Computed values

* a regular Si-Si bond near the interface of SiO2 on Si(001) (model 2), 0.7 Å into the Si from interface 1, at a site bonded to 1 O + 3 Si: TASK (remark: one site in one model; shallow levels aren't counted) stable charge state throughout the Si band gap 0.00 e